HfN2Zr (R-3m), (10-10) face, 4.6 Å thick layer by DFT-PBEsol -> surface energy 2.89 J/m²
Hf2N3Nb (Cmcm), (001) face, 4.5 Å thick layer by r²SCAN+rVV10 (remark: doubtful: it includes the strain energy of another functional's geometry) -> surface energy 1.68 J/m²